Calculated properties

Formula	Space group	System	Functional	Difference in total cell magnetic moment (with minus without one interstitial I atom) [μB]
TiMoAl6	P4/mmm	interstitial I atom	r2SCAN meta-GGA	1.97